Computed values

When HfTiGe₂O₈ (#6) is calculated with PW91 (remark: doubtful), the m_e* is 4.99 m_e.

When ordered ReS₁.₂₅Se₀.₇₅ (#6) (-1.5% biaxial strain in the (001) plane) is calculated with PBE+D3(BJ), the cell volume per atom is 18.0 Å^3/atom.

We ran TPSS on the cesium lead oxide Cs₂PbO₃ (#36) and found that its calculated direct gap E_g,dir is 1.601 eV.

When the calcium copper phosphide CaCuP (#194) (+1% biaxial strain in the (0001) plane) is calculated with PBEsol, the near-Fermi-level density of states (DOS, window half-width ≈ 0.2 eV) is 0.136 states/eV per atom and the strain energy per atom is 2.331 meV/atom.

We ran PBEsol on GeS2 (P6222) and found that its orientationally averaged effective hole mass (harmonic average) is 1.254 m_e.

When the tantalum niobium oxide TaNbO₅ (#10) (+1.12% shear strain between [010] and [100]) is calculated with PET-MAD-S 1.6 (machine-learned potential), the strain energy per atom is -2.169 meV/atom and the shear stress component is 0.578 GPa.

We ran PBEsol on α-Sn (Fd-3m) and found that its near-Fermi-level density of states (DOS, window half-width ≈ 0.2 eV) is 0.096 states/eV per atom.

When ordered Sn₀.₄Ge₀.₂Si₀.₄ (#160) is calculated with LDA, the near-Fermi-level density of states (DOS, window half-width ≈ 0.2 eV) is 0.023 states/eV per atom.